Calculated properties

rubidium potassium sodium telluride (RbKNa$_{2}$Te$_{2}$) [P4mm, tetragonal] was studied in r2SCAN+rVV10, where its m*$_{DOS}$ (electrons) equals 0.25 mₑ, its effective density of states at the conduction band edge at 300 K equals 3.1e+18 cm^-3, its energy offset of the second conduction band from the first equals 1.06 eV, its hole effective mass equals 1.6 mₑ, its m$_{dh}$* equals 5.2 mₑ and its VB effective density of states at 300 K equals 3e+20 cm^-3.
thallium cadmium tin bromide (Tl$_{2}$CdSnBr$_{6}$) [R3, rhombohedral] was studied in r2SCAN+rVV10, where its m*$_{DOS}$ (electrons) equals 0.82 mₑ, its effective density of states at the conduction band edge at 300 K equals 1.9e+19 cm^-3, its energy offset of the second conduction band from the first equals 1.53 eV, its hole effective mass equals 0.92 mₑ, its m$_{dh}$* equals 2.7 mₑ and its VB effective density of states at 300 K equals 1.1e+20 cm^-3.
weberite-type Na$_{2}$MgScF$_{7}$ was studied in DFT-r2SCAN, where its m*$_{DOS}$ (electrons) equals 1.8 mₑ, its effective density of states at the conduction band edge at 300 K equals 6.2e+19 cm^-3, its energy offset of the second conduction band from the first equals 0.15 eV, its hole effective mass equals 16 mₑ, its m$_{dh}$* equals 14 mₑ and its VB effective density of states at 300 K equals 1.4e+21 cm^-3.
Within DFT-r2SCAN, calcium metasilicate (CaSiO$_{3}$) [P2$_{1}$/c, monoclinic] is found to have a m*$_{DOS}$ (electrons) of 0.47 mₑ, an effective density of states at the conduction band edge at 300 K of 8.1e+18 cm^-3, an energy offset of the second conduction band from the first of 0.88 eV, a hole effective mass of 7.4 mₑ, a m$_{dh}$* of 8.7 mₑ and a VB effective density of states at 300 K of 6.5e+20 cm^-3.